Computed values

Compound & Symmetry & Method & Result \\
\hline
LaPd$_{3}$Si (lanthanum palladium silicide) & Imma & DFT-r2SCAN & minimum Pd–Si interatomic distance 2.43 Å; minimum La–Pd interatomic distance 3.05 Å \\
ordered Ga$_{0.75}$Al$_{0.25}$Se & P6$_{3}$mc & r2SCAN+rVV10 & nearest-neighbour spacing d(Ga–Ga) 2.43 Å; minimum Al–Se interatomic distance 2.44 Å; minimum Ga–Se interatomic distance 2.46 Å \\
C$_{11}$H$_{10}$AgF$_{3}$N$_{6}$O$_{3}$S & P$\bar{1}$ & r2SCAN+rVV10 & minimum C–H interatomic distance 1.08 Å; minimum C–N interatomic distance 1.33 Å; minimum C–F interatomic distance 1.34 Å; nearest-neighbour spacing d(N–N) 1.35 Å; minimum O–S interatomic distance 1.45 Å; minimum Ag–N interatomic distance 2.24 Å \\
Hf-Ir-Al compound HfIr$_{2}$Al$_{3}$ & Pmc2$_{1}$ & DFT-r2SCAN & minimum Ir–Al interatomic distance 2.52 Å; minimum Hf–Ir interatomic distance 2.73 Å \\
Ti$_{8}$VGe$_{2}$ (titanium vanadium germanide) & C2/m & DFT-r2SCAN & minimum Ti–Ge interatomic distance 2.60 Å; minimum Ti–V interatomic distance 2.64 Å \\
Li$_{3}$HoEr$_{2}$Te$_{6}$ (lithium holmium erbium telluride) & C2/m & r2SCAN+rVV10 & minimum Li–Te interatomic distance 3.01 Å; minimum Er–Te interatomic distance 3.04 Å; minimum Ho–Te interatomic distance 3.05 Å \\
CaAs$_{2}$O$_{6}$ & P6$_{3}$/mcm & DFT-r2SCAN & minimum As–O interatomic distance 1.83 Å; minimum Ca–O interatomic distance 2.38 Å \\
LiSnCl$_{3}$ (lithium tin chloride) & R3c & r2SCAN+rVV10 & minimum Li–Cl interatomic distance 2.46 Å; minimum Sn–Cl interatomic distance 2.63 Å \\
CsBiMn$_{2}$I$_{8}$ (cesium bismuth manganese iodide) & R$\bar{3}$ & r2SCAN+U+rVV10 & minimum Mn–I interatomic distance 2.63 Å; minimum Bi–I interatomic distance 3.08 Å; minimum Cs–I interatomic distance 4.20 Å \\
La-Pd-Ga compound La$_{2}$Pd$_{2}$Ga & C2/m & DFT-r2SCAN & minimum Pd–Ga interatomic distance 2.55 Å; minimum La–Pd interatomic distance 3.05 Å \\
Cu$_{5}$(NH$_{3}$)$_{4}$(CN)$_{6}$ & P2$_{1}$/c & r2SCAN+rVV10 & minimum N–H interatomic distance 1.02 Å; minimum C–N interatomic distance 1.17 Å; minimum Cu–C interatomic distance 1.84 Å; minimum Cu–N interatomic distance 1.90 Å \\
Mn-Cu-Al compound Mn$_{2}$Cu$_{2}$Al$_{3}$ & Cmmm & DFT-r2SCAN & nearest-neighbour spacing d(Cu–Cu) 2.39 Å; minimum Mn–Cu interatomic distance 2.52 Å; minimum Cu–Al interatomic distance 2.56 Å; minimum Mn–Al interatomic distance 2.70 Å \\